Computed values

crystal, symmetry, functional, remark, energy per atom referenced to the Amm2 structure [meV atom⁻¹]
MgZnO2, R-3m, PBE+D3, doubtful: it includes the strain energy of another functional's geometry, 0.49
tetragonal SrTiO3, "P4mm, tetragonal", rigid-ion Morse (force field), -, 0.00
orthorhombic BaCaZr2O6, "Imm2, orthorhombic", r2SCAN+rVV10, doubtful: it includes the strain energy of another functional's geometry, -36.15
cubic PbZrO3, Pm-3m, DFT (PBE), -, 42.38
tetragonal BaTiO3, P4mm, rigid-ion Morse (force field), -, 0.00
rhombohedral Pb2ZrTiO6, "R3m, rhombohedral", DFT-LDA, doubtful: it includes the strain energy of another functional's geometry, -6.96
tetragonal ordered PbS0.5Se0.5, "P4/mmm, tetragonal", DFT-LDA, doubtful: it includes the strain energy of another functional's geometry, -36.56
BaSrZr2O6, Cmmm, SevenNet-l3i5 (machine-learned potential), -, -3.50
cubic KLaHf2O6, "Fm-3m, cubic", r2SCAN meta-GGA, doubtful: it includes the strain energy of another functional's geometry, 92.73
K2TaNbO6, P4/mmm, SevenNet-0 (machine-learned potential), -, 2.55
tetragonal Sr2ZrHfO6, "I4/m, tetragonal", RPBE, doubtful: it includes the strain energy of another functional's geometry, -23.02
Ba2BiTaO6, R-3, SCAN, doubtful: it includes the strain energy of another functional's geometry, -109.9